{"compound": "orthorhombic intermetallic SrAu6Zn6", "space_group": "Immm", "method": "r2SCAN", "resistivity times mean free path along worst axis [×10⁻¹⁶ Ω m²]": 16.3}
{"compound": "orthorhombic copper cobalt fluoride CuCoF4", "space_group": "Cmmm", "method": "r2SCAN+U", "electron density of states mass [m_e]": 1.4, "effective density of conduction states at 300 K [per cm³]": 4.3e+19, "distance to the conduction bottom of the other spin [eV]": 2.56, "hole mass [m_e]": 4.2, "hole density of states mass [m_e]": 6.6, "effective density of valence states at 300 K [per cm³]": 4.2e+20}
{"compound": "orthorhombic rubidium sodium lithium selenide Rb2NaLiSe2", "space_group": "Ibam", "method": "r2SCAN+rVV10", "field gradient Vzz (Se) [×10²¹ V/m²]": 1.95, "field gradient's asymmetry (Se)": 0.34}
{"compound": "orthorhombic strontium tantalum sulfide SrTaS3", "space_group": "Pnma", "method": "r2SCAN", "sizes of spin moments (with spin-orbit coupling, Ta) [μB]": 0.20}